{"formula": "K2NaBr3", "sg": "I4/mmm, #139", "xc": "DFT (r2SCAN)", "ρ [g/cm³]": 2.849, "mean nearest-neighbor separation [angstrom]": 3.110, "lattice parameter along the a axis [angstrom]": 4.561, "c-axis lattice parameter [angstrom]": 19.11, "average Br-site bond length (6 nearest neighbors) [angstrom]": 3.213}
{"formula": "AgCa2Sr", "sg": "P4mm, #99", "xc": "DFT (r2SCAN)", "ρ [g/cm³]": 3.145, "mean nearest-neighbor separation [angstrom]": 3.410, "lattice parameter along the a axis [angstrom]": 3.856, "c-axis lattice parameter [angstrom]": 9.789, "average Ag-site bond length (8 nearest neighbors) [angstrom]": 3.294}
{"formula": "RbLiCdTe2", "sg": "I-4m2", "xc": "DFT (r2SCAN)", "ρ [g/cm³]": 4.663, "mean nearest-neighbor separation [angstrom]": 3.071, "lattice parameter along the a axis [angstrom]": 4.605, "c-axis lattice parameter [angstrom]": 15.45, "average Te-site bond length (4 nearest neighbors) [angstrom]": 2.862}
{"formula": "Cu2NiCa", "sg": "R3m, #160", "xc": "DFT (r2SCAN)", "ρ [g/cm³]": 5.382, "mean nearest-neighbor separation [angstrom]": 2.467, "lattice parameter along the a axis [angstrom]": 4.093, "c-axis lattice parameter [angstrom]": 14.41, "average Ca-site bond length (2 nearest neighbors) [angstrom]": 2.732}
{"formula": "ZnHfZr", "sg": "I4mm, #107", "xc": "DFT (r2SCAN)", "ρ [g/cm³]": 9.287, "mean nearest-neighbor separation [angstrom]": 2.900, "lattice parameter along the a axis [angstrom]": 3.263, "c-axis lattice parameter [angstrom]": 11.26, "average Hf-site bond length (13 nearest neighbors) [angstrom]": 3.121}
{"formula": "SbInTe3", "sg": "P2_1/m, #11", "xc": "DFT (PBEsol)", "ρ [g/cm³]": 6.508, "mean nearest-neighbor separation [angstrom]": 2.925, "lattice parameter along the a axis [angstrom]": 7.192, "lattice constant b [angstrom]": 4.270, "c-axis lattice parameter [angstrom]": 10.29, "β (conventional cell) [degrees]": 90.72}
{"formula": "GaCd2CuTe4", "sg": "I-4, #82", "xc": "hybrid DFT (HSE06)", "ρ [g/cm³]": 5.765, "mean nearest-neighbor separation [angstrom]": 2.670, "lattice parameter along the a axis [angstrom]": 6.327, "c-axis lattice parameter [angstrom]": 12.50, "average Te-site bond length (4 nearest neighbors) [angstrom]": 2.733}
{"formula": "Ni4Co", "sg": "Immm, #71", "xc": "DFT (r2SCAN)", "ρ [g/cm³]": 9.247, "mean nearest-neighbor separation [angstrom]": 2.442, "lattice parameter along the a axis [angstrom]": 2.446, "lattice constant b [angstrom]": 3.522, "c-axis lattice parameter [angstrom]": 12.25, "average Co-site bond length (12 nearest neighbors) [angstrom]": 2.460}
{"formula": "ScLu2Li3Te6", "sg": "P-31m, #162", "xc": "DFT (r2SCAN)", "ρ [g/cm³]": 6.014, "mean nearest-neighbor separation [angstrom]": 2.985, "lattice parameter along the a axis [angstrom]": 7.300, "c-axis lattice parameter [angstrom]": 7.067, "mean Lu–neighbor distance (6 nearest neighbors) [angstrom]": 3.014, "mean Sc–neighbor distance (6 nearest neighbors) [angstrom]": 2.962}
{"formula": "Ga5N2PAs2", "sg": "R3m, #160", "xc": "DFT (r2SCAN)", "ρ [g/cm³]": 5.308, "mean nearest-neighbor separation [angstrom]": 2.158, "lattice parameter along the a axis [angstrom]": 3.660, "c-axis lattice parameter [angstrom]": 45.10, "mean first-shell distance at the Ga site [angstrom]": 2.233}
{"formula": "CaBaSi4", "sg": "P-3m1, #164", "xc": "DFT (r2SCAN)", "ρ [g/cm³]": 3.435, "mean nearest-neighbor separation [angstrom]": 2.667, "lattice parameter along the a axis [angstrom]": 3.975, "c-axis lattice parameter [angstrom]": 10.24, "average Ba-site bond length (6 nearest neighbors) [angstrom]": 3.284}
{"formula": "CdGePAs", "sg": "I2_12_12_1, #24", "xc": "DFT (r2SCAN)", "ρ [g/cm³]": 5.067, "mean nearest-neighbor separation [angstrom]": 2.429, "lattice parameter along the a axis [angstrom]": 5.825, "lattice constant b [angstrom]": 5.908, "c-axis lattice parameter [angstrom]": 11.08, "average Ge-site bond length (4 nearest neighbors) [angstrom]": 2.391}
{"formula": "Ga2Mg2O5", "sg": "R3m, #160", "xc": "DFT (r2SCAN)", "ρ [g/cm³]": 4.550, "mean nearest-neighbor separation [angstrom]": 1.945, "lattice parameter along the a axis [angstrom]": 3.207, "c-axis lattice parameter [angstrom]": 32.95, "average Mg-site bond length (4 nearest neighbors) [angstrom]": 1.952}
{"formula": "Pd2TiZr3", "sg": "Amm2, #38", "xc": "DFT (r2SCAN)", "ρ [g/cm³]": 7.768, "mean nearest-neighbor separation [angstrom]": 2.836, "lattice parameter along the a axis [angstrom]": 4.639, "lattice constant b [angstrom]": 4.636, "c-axis lattice parameter [angstrom]": 10.62, "mean Zr–neighbor distance (14 nearest neighbors) [angstrom]": 3.124}
{"formula": "Zr3GeO8", "sg": "Pmmm, #47", "xc": "DFT (r2SCAN)", "ρ [g/cm³]": 5.442, "mean nearest-neighbor separation [angstrom]": 2.021, "lattice parameter along the a axis [angstrom]": 3.171, "lattice constant b [angstrom]": 6.709, "c-axis lattice parameter [angstrom]": 6.803, "average Zr-site bond length (6 nearest neighbors) [angstrom]": 2.087}
{"formula": "W2Co3Cu", "sg": "R-3m", "xc": "DFT (PBEsol)", "ρ [g/cm³]": 14.22, "mean nearest-neighbor separation [angstrom]": 2.445, "lattice parameter along the a axis [angstrom]": 4.675, "c-axis lattice parameter [angstrom]": 11.25, "average W-site bond length (16 nearest neighbors) [angstrom]": 2.756}
{"formula": "MgNi2P2", "sg": "I4/mmm", "xc": "DFT (r2SCAN)", "ρ [g/cm³]": 5.163, "mean nearest-neighbor separation [angstrom]": 2.345, "lattice parameter along the a axis [angstrom]": 3.813, "c-axis lattice parameter [angstrom]": 9.011, "average Mg-site bond length (16 nearest neighbors) [angstrom]": 2.929}
{"formula": "NbB4", "sg": "Immm, #71", "xc": "DFT (r2SCAN)", "ρ [g/cm³]": 4.959, "mean nearest-neighbor separation [angstrom]": 1.904, "lattice parameter along the a axis [angstrom]": 3.029, "lattice constant b [angstrom]": 5.118, "c-axis lattice parameter [angstrom]": 5.881, "average Nb-site bond length (12 nearest neighbors) [angstrom]": 2.340}
{"formula": "PtRu7", "sg": "Fmm2, #42", "xc": "DFT (r2SCAN)", "ρ [g/cm³]": 13.68, "mean nearest-neighbor separation [angstrom]": 2.643, "lattice parameter along the a axis [angstrom]": 5.426, "lattice constant b [angstrom]": 8.587, "c-axis lattice parameter [angstrom]": 9.403, "average Pt-site bond length (12 nearest neighbors) [angstrom]": 2.692}
{"formula": "In4Ga2P3Bi3", "sg": "Pmm2", "xc": "DFT (r2SCAN)", "ρ [g/cm³]": 6.176, "mean nearest-neighbor separation [angstrom]": 2.638, "lattice parameter along the a axis [angstrom]": 4.354, "lattice constant b [angstrom]": 4.361, "c-axis lattice parameter [angstrom]": 18.67, "average Bi-site bond length (4 nearest neighbors) [angstrom]": 2.811}
{"formula": "Mo6GeSi", "sg": "Pm-3, #200", "xc": "DFT (r2SCAN)", "ρ [g/cm³]": 9.488, "mean nearest-neighbor separation [angstrom]": 2.511, "lattice parameter along the a axis [angstrom]": 4.910, "average Ge-site bond length (12 nearest neighbors) [angstrom]": 2.750}
{"formula": "SrTaNO2", "sg": "I4cm", "xc": "DFT (r2SCAN)", "ρ [g/cm³]": 7.930, "mean nearest-neighbor separation [angstrom]": 2.068, "lattice parameter along the a axis [angstrom]": 5.582, "c-axis lattice parameter [angstrom]": 8.456, "average Ta-site bond length (5 nearest neighbors) [angstrom]": 1.991}
{"formula": "dicalcium germanide", "sg": "Fm-3m, #225", "case": "ε_biax = +0.75% in the (001) plane", "xc": "DFT (r2SCAN)", "ρ [g/cm³]": 2.707, "mean nearest-neighbor separation [angstrom]": 3.122, "shortest Ge–neighbor distance in the first coordination shell [angstrom]": 3.122, "maximum distance from Ge to its first-shell neighbors [angstrom]": 3.122, "out-of-plane strain normal to (001) [%]": -0.229}
{"formula": "AgPtW6", "sg": "Pm-3, #200", "xc": "DFT (r2SCAN)", "ρ [g/cm³]": 18.46, "mean nearest-neighbor separation [angstrom]": 2.572, "lattice parameter along the a axis [angstrom]": 5.020, "average W-site bond length (14 nearest neighbors) [angstrom]": 2.917}